The reaction Hf(NMe2)4 → Hf(NMe2)3* + NMe2* (Hf(NMe2)4 = tetrakis(dimethylamido)hafnium) at a full inhibitor layer of 2,2,6,6-tetramethyl-3,5-heptanedione (enol) (bound by Hthd → C11H19O2* + ½ H2; 1.3 per nm²) on bare Cu(111) surface (1.48 nm² slab cell, gas phase at 10 Pa) was studied in transition-state theory on optB88-vdW//r2SCAN+rVV10 (remark: not checked against measurements; no saddle was found; the inhibitors move aside, over an unknown barrier; the product can fall back, so it assumes a further step that takes 1 s; the products lie above the transition state; with estimated vibrations), where its base-10 logarithm of the per-site net rate in s⁻¹ at 150 °C, assuming no competing reactions equals -24.5, its base-10 logarithm of the per-site net rate in s⁻¹ at 250 °C, assuming no competing reactions equals -23.3 and its base-10 logarithm of the per-site net rate in s⁻¹ at 350 °C, assuming no competing reactions equals -22.5.
Within HSE06, O vacancy with added N near the amorphous SiO2/amorphous InGaZnO4 interface (model 2) (at a depth of 0.5 Å in amorphous SiO2 from interface 2) (remark: one site in one model) is found to have a total spin magnetic moment (q = -1) of 0.00 μ_B, a nearest-neighbor distance of the N atom, to Si, charge state -1 of 1.683 Å and a Q(N) from IAO analysis, charge state -1 of -1.56 e.
Within HSE06+D3(BJ)//r2SCAN+rVV10, a 2-atom tungsten cluster on the α-cristobalite SiO2(101) surface functionalized with 4.9 Si-CH3 groups/nm² (lowest-energy structure found, unreacted with the surface) (remark: the same calculation in r2SCAN+rVV10 missed its lab check) is found to have a per-atom atomization energy of the supported cluster, to free atoms and the bare surface of 2.16 eV.
a coherently strained V film on a MoS2 monolayer was studied in r2SCAN+rVV10 (remark: this method missed its lab check on wetting), where its differential formation energy per atom of monolayer 1, unstrained bulk metal reference (wetting if negative) equals 1.49 eV, its layer-resolved formation energy per atom, ML 2, relative to unstrained bulk metal equals 0.05 eV, its layer-resolved formation energy per atom, ML 3, relative to unstrained bulk metal equals 0.46 eV, its difference in surface energy between the 1 ML-covered and clean substrate, film atoms referenced to the bulk metal equals 2.74 J m⁻² and its binding energy per atom of the first monolayer relative to free atoms (positive = bound) equals 3.42 eV.